crystal  space group  system  method  remark  result
the gas-phase reaction YCp2Br → YCp2 + Br  -  -  a collision-limit estimate on r²SCAN-D4//PBE0-D3(BJ)  not checked against measurements  log10 of an upper bound on the high-pressure rate constant in s⁻¹ (200 °C) -34.5; log10 of an upper bound on the high-pressure rate constant in s⁻¹ (300 °C) -25.4; log10 of an upper bound on the high-pressure rate constant in s⁻¹ (400 °C) -18.9
Mo(321) with adsorbed MoOBr4  -  -  optB88-vdW//rev-vdW-DF2  the same calculation in rev-vdW-DF2 missed its lab check on binding energies; some starts fell apart, so it may be short-lived  harmonic free energy of adsorption at 10 Pa (200 °C) -5.13 eV; harmonic free energy of adsorption at 10 Pa (300 °C) -4.86 eV; harmonic free energy of adsorption at 10 Pa (400 °C) -4.59 eV
Ru self-diffusion along the Σ13 (31-40)[0001] symmetric tilt grain boundary in hcp Ru  -  -  PBEsol  the same calculation in r2SCAN missed its lab check; may depend on the cell's width  activation energy in the easiest direction minus the bulk's -2.89 eV
heavily gallium-doped Si3Ge (P-4m2) with 12.5% germanium-site substitution (1.5×10²¹ cm⁻³)  -  ordered alloy, neutral dopants in a periodic supercell, undoped r2SCAN lattice parameters, without SOC  HSE06 on r²SCAN geometries  this method missed its lab check  optical effective mass of the holes 0.369 m_e; unscreened plasma energy 2.37 eV
Ga2O3 in the amorphous state  -  O atom (bonded to 3 Ga; 3.06 Å from the defect) at an O vacancy holding two H (charge +2; as one H on metal and a hydroxyl; the missing O was bonded to 4 Ga; nearest metals Ga at 1.8 Å, Ga at 2.1 Å, Ga at 2.2 Å, Ga at 2.4 Å and Ga at 3.3 Å)  LAK on r²SCAN geometries  such values missed their lab check; a learned potential made the glass  quadrupole coupling C_Q of ¹⁷O 6.24 MHz
Cu(111) (clean surface)  -  Cl atom (bonded to Mo, and to Cu of the surface) of intact adsorbed MoO2Cl2, areal coverage of 1.14 per square nanometer  RPBE ΔSCF on r²SCAN+rVV10 geometries  its lab check passed, but had no case like this; partly dissociated, with a bond stretched by over 18%; at best metastable, as a reacted form is lower  core-level Cl 2p3/2 binding energy (from the Fermi level, calibrated to one measured line) 198.69 eV
Zn2SnO4  P4122  interstitial Cl  r²SCAN with HSE06 band edges  a lower state may be missing; such peaks were too low in GaN  emission peak if radiative (hole capture at charge -1) 1.29 eV
OH-terminated α-quartz SiO2(0001) (geminal silanols, 9.7 OH/nm²)  -  etch step (*O)2SiF(OH) + HF(g) → (*O)2SiF2 + H2O(g) (HF replacing OH), periodic slab with a lateral area of 1.44 nm²  transition-state theory on HSE06-D3(BJ)//r²SCAN+rVV10 with a ωB97M-V cluster correction  r2SCAN+rVV10 missed its lab check on barriers  log10 of the rate of crossing the barrier in s⁻¹ (from the gas at 1 Torr, per free site, 25 °C) -7.4; log10 of the rate of crossing the barrier in s⁻¹ (from the gas at 1 Torr, per free site, 250 °C) -3.4; log10 of the rate of crossing the barrier in s⁻¹ (from the gas at 1 Torr, per free site, 600 °C) -1.2; log10 of the rate constant of crossing the barrier in s⁻¹ (from the adsorbed state, 25 °C) -4.9; log10 of the rate constant of crossing the barrier in s⁻¹ (from the adsorbed state, 250 °C) 2.4; log10 of the rate constant of crossing the barrier in s⁻¹ (from the adsorbed state, 600 °C) 6.2
bixbyite indium oxide  Ia-3  Na-for-In substitution (Na_{In}), In site with C2 symmetry, neutral charge state  r2SCAN  -  on-site force constant of Na (softest direction) 5.0 eV/Å²; on-site force constant of Na (intermediate direction) 7.4 eV/Å²; on-site force constant of Na (stiffest direction) 8.4 eV/Å²
C  Fd-3m  Hf on C's site  HSE06  -  highest stable charge 1 e; lowest stable charge -1 e
pair of neutral Be and Rb atoms in vacuum  -  ΔE = E_pair − ΣE_atom, lowest electronic state identified  scalar-relativistic PBE0  not checked against measurements  interaction energy (0.8 Å apart) 94.55 eV; interaction energy (0.9 Å apart) 64.32 eV; interaction energy (1 Å apart) 43.91 eV; interaction energy (1.1 Å apart) 30.13 eV; interaction energy (1.2 Å apart) 20.92 eV; interaction energy (1.3 Å apart) 14.72 eV
amorphous In-Ga-Zn oxide (In:Ga:Zn = 1:2:1)  -  Zn atom (bonded to 4 O at 1.92 to 2.04 Å), defect-free, quenched sample 3  r2SCAN  such values missed their lab check; a learned potential made the glass  quadrupole coupling C_Q of ⁶⁷Zn 15.7 MHz; field-gradient asymmetry η 0.76
surface reaction Al(C2H5)2(ads) + TiBr4(ads) → Al(C2H5)2Br(ads) + TiBr3(ads) on Al-terminated Al3Ti(110)  -  -  optB88-vdW//rev-vdW-DF2  the same calculation in rev-vdW-DF2 missed its lab check; the program warned about an electronic state; a reactant or product has no intact minimum  activation barrier from the separately adsorbed reactants 0.33 eV
amorphous InGaZnO4 (cooled at 3 K/ps)  -  12 O atoms (those within 4 Å of the defect) at an O vacancy (charge 0; the missing O was bonded to 3 Ga; nearest metals Ga at 1.7 Å, Ga at 1.9 Å, Ga at 2.4 Å, Ga at 2.8 Å and Zn at 3.3 Å)  r2SCAN  not checked against measurements; a learned potential made the glass  mean initial-state O 1s binding-energy shift (relative to the same atoms without the defect) 0.02 eV
one Pd atom on free-standing monolayer h-BN with a single B vacancy  -  -  r²SCAN+rVV10  not checked against measurements; leaving the opening costs more  barrier to pass through the sheet from where it lands 1.57 eV
pair of neutral O and Cl atoms in vacuum  -  lowest state found, a positive value means Cl is the positive end of the dipole  scalar-relativistic r²SCAN  -  dipole moment (1.4 Å apart) 1.17 D
isolated titanium atom on a free-standing hexagonal BN monolayer with a single nitrogen vacancy  -  -  HSE06+rVV10 on r²SCAN+rVV10 geometries  the same calculation in r2SCAN+rVV10 missed its lab check  energy relative to the free atom (at the transition state for passing through) -0.76 eV; energy relative to an adatom on the pristine sheet (at the transition state for passing through) -0.07 eV
self-trapped holes (a peroxide at charge +2) in amorphous In-Zn oxide (In:Zn = 1:5)  -  on atoms within a few Å of an O site at the top of the valence band, originally bonded to Zn at 1.88 Å, Zn at 2.01 Å, Zn at 2.06 Å, Zn at 2.09 Å  HISS  a learned potential made the glass; not checked against measurements, and a related check on crystals missed; a single hole may be bound too weakly; one site in one model  effective correlation energy U -1.01 eV
CF2 on NH-covered TiN(111) (θ = 1 ML NH, next-layer N sites)  -  1.08 intact molecules per nm²  RPA@PBEsol//r²SCAN+rVV10  not checked against measurements; an idealized termination; at best metastable, as a reacted form is lower in r2SCAN+rVV10  adsorption energy (negative if bound) -1.03 eV
HfO2, tetragonal, S.G. P42/nmc  -  εxx = εyy = 0% referred to the polar phase's (101) plane, this phase's own lowest-energy orientation  r²SCAN+rVV10  -  mean Bader charge of Hf 2.74 e; mean Bader charge of O -1.37 e
electron-induced heterolytic cleavage of an isolated N2H4 molecule into NH2⁺ and NH2⁻ ions  -  parent molecule: hydrazine  ωB97M-V//ωB97X-D3(BJ)  not checked against measurements  thermochemical threshold energy at 0 K 13.22 eV
gaseous Fe(O2CH)⁻  -  quintet, anion of: (formato)iron  ωB97X-D3(BJ)  -  Fe-O distance (center to ligand) 2.360 Å; O-Fe-O angle 56 degrees
amorphous In-Ga-Zn-O (In:Ga:Zn = 5:1:6)  -  In atom (bonded to 5 O; 3.98 Å from the defect) at an O vacancy (charge +2; the missing O was bonded to 4 In; nearest metals In at 1.7 Å, In at 2.1 Å, In at 2.3 Å, In at 2.5 Å and Zn at 3.2 Å)  LAK on r²SCAN geometries  such values missed their lab check, which had only other elements; a learned potential made the glass; includes a lasting rearrangement of the glass  quadrupole coupling C_Q of ¹¹⁵In -225 MHz
reaction CHC* → CH* + C* on Si-terminated TiSi(210) (axes b < c < a)  -  -  r²SCAN+rVV10//rev-vdW-DF2  not checked against measurements; the surface itself rearranges  reaction energy (each species adsorbed separately) 0.63 eV
Si(001)-(2×1):H surface (termination intact outside the sites involved)  -  band of the Si-Ge stretch of GeH3 bonded to Si (mixed with the motion of the slab's own bonds; 2 modes per cell) at the reacting site after the step Ge2H6(g) → GeH3* + GeH3* (at the two atoms of one dimer (bare Si and bare Si)), lateral cell size 2.4 nm²  rev-vdW-DF2  the product may have lower forms; less sure, as it couples to atoms that were held  harmonic wavenumber (intensity-weighted mean) 400 cm-1
a-Si3N4 with 4.3 F/nm² and 4.3 NH/nm²  -  reaction N-H* + MoF6 → N-MoF5* + HF, 10 Pa gas pressure, 1.16 nm² cell  transition-state theory on optB88-vdW//r²SCAN+rVV10  r2SCAN+rVV10 missed its lab check on sticking probabilities; its edge-sharing tetrahedra may be unusually reactive; one patch of a glass that a learned potential made; the slab has a lower form; with estimated vibrations  log10 of the net rate per site in s⁻¹, ignoring competing reactions (150 °C) -5.9; log10 of the net rate per site in s⁻¹, ignoring competing reactions (250 °C) -4.9; log10 of the net rate per site in s⁻¹, ignoring competing reactions (350 °C) -4.1; log10 of the net rate per site in s⁻¹, ignoring competing reactions (450 °C) -3.5
2H-tungsten diselenide  -  H-O pair (H_{i}–O_{Se}), 2H polytype, at the measured lattice, charge +1, atom: O with 1 H at 0.97 Å and 3 W at 2.19 Å, part of the defect  r2SCAN  -  Bader charge of O (ground state) -1.29 e
TaO2H⁻(g) → Ta(O)H(g) + O⁻(g)  -  -  ωB97M-V//ωB97X-D3(BJ)  not checked against measurements; a ground state's spin is unsure  dissociation energy at 0 K 7.91 eV
Ta single atom on pristine GaS monolayer, free-standing  -  -  RPBE on r²SCAN+rVV10 geometries  the same calculation in r2SCAN+rVV10 missed its lab check  energy relative to the free atom (at the transition state for passing through) -1.95 eV
nickel disilicide (NiSi2)  Fm-3m  randomly distributed substitutional Ni on Si sites, 5.8 defects per 100 lattice sites, i.e. 9% of the Si sublattice, static lattice, directionally averaged  PBEsol + Kubo-Greenwood  not checked against measurements; over 15% unsure, as the sampled cells differ  residual resistivity 53.1 μΩ cm; residual resistivity per defect concentration 9.2 μΩ cm per % of sites
dissociation of [Zn(H3SiO4)(H2O)5]⁺ into [Zn(H3SiO4)(OH)(H2O)4] and H⁺ in aqueous solution  -  ligand, in any protonation state: silicate  ωB97M-V/SMD//B3LYP-D4 with 12 explicit outer waters plus a DLPNO-CCSD(T) correction found without them  the same calculation in ωB97M-V/SMD missed its lab check; the method's mean absolute error on like measurements is 1.9 log units  pKa at 25 °C 8.9
gaseous As(SH)2  -  name: bis(sulfanyl)arsenic  binary-encounter-Bethe (BEB) theory on Hartree-Fock orbitals with an ωB97M-V threshold  not checked against measurements  total electron-impact ionization cross section at 50 eV 11.9 Å²; total electron-impact ionization cross section at 70 eV 11.9 Å²; total electron-impact ionization cross section at 100 eV 11.0 Å²; total electron-impact ionization cross section at 200 eV 8.10 Å²; total electron-impact ionization cross section at 500 eV 4.48 Å²; total electron-impact ionization cross section at 1000 eV 2.65 Å²